Simulation summary

Cd$_3$PbSSeTe$_2$ [Fmmm] was studied in r2SCAN meta-GGA (remark: doubtful: the cell and its end members may not have kept one structure), where its mixing energy relative to Pb$_4$SSeTe$_2$ and Cd$_4$SSeTe$_2$ in the Pmmm structure equals -8.361 meV per atom.